## Al(CH3CH(CH2)CH3)Cl* decomposition to Al(CH3CH(CH2)CH3)* + Cl* on the aluminum-terminated (10-11) surface of Ni2Al3
rev-vdW-DF2 results
remark: this method puts whole depositions too far uphill
ΔE_rxn (species adsorbed separately): -0.47 eV

## dissociation of adsorbed CH into adsorbed C and H atoms on the Si/Ti-terminated Ti5Si3(0001) surface
RPBE//rev-vdW-DF2 results
remark: not checked against measurements; the program warned about an electronic state; an adsorbed atom has sunk below the surface
ΔE_rxn (species adsorbed separately): -2.71 eV

## the reaction HN(CH3)2* → N(CH3)2* + H* on Mo/Si-terminated tetragonal MoSi2(110)
RPBE//rev-vdW-DF2 results
remark: not checked against measurements
ΔE_rxn (species adsorbed separately): 0.41 eV

## the reaction NH3* → NH2* + H* on Ir(100)
optB88-vdW//rev-vdW-DF2 results
remark: not checked against measurements
ΔE_rxn (species adsorbed separately): -0.31 eV

## bare bixbyite In2O3(111), etch step *InBr + HBr(g) → *InBr-Br + H (on 1 O), where Br is shared with In (HBr splitting its H-Br bond; once the site has reacted with 1 HBr), 1.78 nm² cell
RPBE//r2SCAN+rVV10 results
remark: not checked against measurements; other bonds change too; the product isn't quite the equation's
E(product) − E(separated reactants): -1.38 eV

## non-crystalline SiO2 bearing 4.1 surface OH groups per nm², reaction O-H* + O-Al(NMe2)2* → (O)2Al(NMe2)* + HNMe2 (later ligand exchange; following O-H* + Al(NMe2)3 → O-Al(NMe2)2* + HNMe2; the grafted Al is bonded to one O and one OH of the surface), 1.45 nm² supercell
r2SCAN+rVV10 results
remark: not checked against measurements; one patch of a glass that a learned potential made
best-site reaction energy to the separated products: 0.70 eV

## the reaction SiHF3* → SiF3* + H* on Pt(111)
r2SCAN+rVV10//rev-vdW-DF2 results
remark: not checked against measurements
ΔE_rxn (species adsorbed separately): -1.79 eV

## ALD surface step HCOOH* + I* → HCOO* + HI* on Mo(321) with 5.4 nm⁻² of preadsorbed I, surface cell area 1.11 nm²
optB88-vdW//rev-vdW-DF2 results
remark: not checked against measurements; the layer rearranges into a higher form than its reference, and a lower one may exist
ΔE_rxn (species adsorbed separately): 0.30 eV

## amorphous La2Si2O7, reaction Si-O + HF → Si-F + H-O of one molecule with one Si-O bond, at one 1.6 Å bond picked as typical, with the attacked Si bonded to 4 O, and the leaving O to 1 Si and 2 La at angles of 124° and 134° to the bond
r2SCAN on r2SCAN+rVV10 geometries results
remark: the same calculation in r2SCAN+rVV10 missed its lab check on reaction energies; a learned potential made the glass; other bonds change too; the search is unsure in glasses with a metal; the molecule splits at another bond first
ΔE_rxn (vs. free molecule + empty glass, negative = favourable): -0.28 eV

## Rh(cyclo[CCH2CH2CHCHCH2CH2CH])* → Rh* + cyclo[CCH2CH2CHCHCH2CH2CH]* on Rh(211) with 15.0 O/nm² preadsorbed, surface cell area 1.07 nm²
RPBE//rev-vdW-DF2 results
remark: this method puts whole depositions too far uphill; the surface itself rearranges; the layer rearranges into a higher form than its reference, and a lower one may exist; the search may have missed a lower arrangement of the layer
ΔE_rxn (species adsorbed separately): 0.42 eV

## CH2CCHCCH(ads) → CH2CCHCC(ads) + H(ads) on Al-terminated NiAl(100)
rev-vdW-DF2 results
remark: not checked against measurements
ΔE_rxn (species adsorbed separately): 0.42 eV

## HCO(ads) → CH(ads) + O(ads) on Si-terminated Mo5Si3(110)
rev-vdW-DF2 results
remark: not checked against measurements
ΔE_rxn (species adsorbed separately): -1.46 eV

## reaction Ni(CH3CH(CH2)NC(CH3)NCH(CH3)CH3)* → Ni* + CH3CH(CH2)NC(CH3)NCH(CH3)CH3* on Ni/Si-terminated NiSi(010) (axes b < a < c)
RPBE//rev-vdW-DF2 results
remark: this method puts whole depositions too far uphill; may include a sideways shift of the top layer, which this method favours
ΔE_rxn (species adsorbed separately): -0.19 eV

## (0001)-oriented β-Si3N4 capped with Cl and NH at respective areal densities of 6.0 and 6.0 per nm², etch step (*N)2(*NH)SiCl + HF(g) + NH3(g) → (*N)2SiClF + *NH2 + NH3(g) (HF breaking the Si-N back bond (to *NH), with NH3 as the proton's relay), 1.50 nm² surface cell
HSE06-D3(BJ)//r2SCAN+rVV10 with a CCSD(T) cluster correction results
remark: not checked against measurements; other bonds change too; the path runs on past a lower adduct
ΣE(isolated products) − ΣE(isolated reactants): 1.51 eV
reaction energy from separated reactants to adsorbed products: 1.32 eV
desorption energy E_des of the volatile product: 0.19 eV

## splitting of TiO(CH3CH(CH3)O)* into TiO* and CH3CH(CH3)O* on the N/Ti termination of TiN(100)
optB88-vdW//rev-vdW-DF2 results
remark: this method puts whole depositions too far uphill
ΔE_rxn (species adsorbed separately): 1.43 eV

## organosilicate glass (SiCOH) with one methyl group to three Si (modelled as Si30C10O55H30), reaction Si-CH3 + HBr → Si-Br + CH4 of one molecule with one Si-CH3 bond, lowest found in a search over such bonds
PBE0-D3(BJ) on r2SCAN+rVV10 geometries results
remark: the same calculation in r2SCAN+rVV10 missed its lab check on reaction energies; the glass is a bond-switching model
ΔEr (free gas + empty glass → reacted glass + free gaseous byproduct, < 0 if favorable): -0.99 eV

## hydrogen-free a-SiOC containing 9 at.% carbon (Si42C10O64 cell), reaction Si-O + CH3OH → Si-OCH3 + H-O of one molecule with one Si-O bond, for cleavage of one 1.67 Å bond selected for a low transition-state energy, where the attacked Si has 4 O neighbors and the departing O has 2 Si neighbors, with an Si–O–Si angle of 158°
PBE0-D3(BJ) on r2SCAN+rVV10 geometries results
remark: the same calculation in r2SCAN+rVV10 missed its lab check on reaction energies; the glass is a bond-switching model
ΔE_rxn (vs. free molecule + empty glass, negative = favourable): -1.35 eV

## Si(110) surface with each topmost Si atom bonded to one F atom, etch step (*Si)SiF3 + H2O(g) → *SiH + SiF3(OH)(g) (H2O breaking the last Si-Si back bond; once the site has reacted with 2 F2), 1.25 nm² surface cell
rev-vdW-DF2//r2SCAN+rVV10 results
remark: not checked against measurements; may include the relief of strain in an etched pit
ΣE(isolated products) − ΣE(isolated reactants): -2.14 eV
reaction energy from separated reactants to adsorbed products: -2.51 eV
desorption energy E_des of the volatile product: 0.37 eV

## the reaction Al(N(CH3)2)(dmap)* → Al(dmap)* + N(CH3)2* on Al/Cu-terminated θ-CuAl2(101), dmap: 1-dimethylamino-2-propoxide
RPBE//rev-vdW-DF2 results
remark: this method puts whole depositions too far uphill
ΔE_rxn (species adsorbed separately): -0.09 eV

## non-crystalline ZnSnO3, reaction Zn-O + H2O → Zn-OH + H-O of one molecule with one Zn-O bond, at one 1.98 Å bond picked for a low product, with the attacked Zn bonded to 5 O, and the leaving O to 2 Zn and 2 Sn at angles of 94°, 102° and 108° to the bond
rev-vdW-DF2 on r2SCAN+rVV10 geometries results
remark: the same calculation in r2SCAN+rVV10 missed its lab check on reaction energies; a learned potential made the glass; other bonds change too; the search is unsure in glasses with a metal; the attacked bond doesn't fully break
ΔE_rxn (vs. free molecule + empty glass, negative = favourable): -0.20 eV

## non-crystalline Al2SiO5, reaction Al-O + HCl → Al-Cl + H-O of one molecule with one Al-O bond, site-averaged over 3 representative bonds
r2SCAN+rVV10 results
remark: this method missed its lab check on reaction energies; a learned potential made the glass; the search is unsure in glasses with a metal; many such bonds gave no path; at some sites the attacked bond doesn't fully break
ΔE_rxn (vs. free molecule + empty glass, negative = favourable): 1.50 eV

## the reaction CH3OH* → CH2OH* + H* on Al/Cu-terminated η2-CuAl(001) (axes b < c < a)
RPBE//rev-vdW-DF2 results
remark: not checked against measurements
ΔE_rxn (species adsorbed separately): 0.07 eV

## (100)-oriented Si0.5Ge0.5 with a 2×1 surface whose dimer atoms each carry one F, etch step (*Ge)(*Si)(*SiF)GeF + H(g) → (*Ge)(*SiF)GeHF + *Si• (H• breaking the Ge-Si back bond, from the Ge side), at a site with one Ge that starts bonded to F at 1.75, Si at 2.40, Si at 2.47 and Ge at 2.44 Å, whose 2.40 Å bond breaks, 1.22 nm² cell
RPBE//r2SCAN+rVV10 results
remark: not checked against measurements; one random arrangement of the alloy
E(product) − E(separated reactants): -0.90 eV
relative energy of the product at the best site found (separated reactants as zero): -1.00 eV

## reaction of adsorbed H2O with adsorbed I to form adsorbed HI and OH on the Si-terminated (210) surface of HfSi (lattice constants b < c < a)
RPBE//rev-vdW-DF2 results
remark: not checked against measurements
ΔE_rxn (species adsorbed separately): 0.79 eV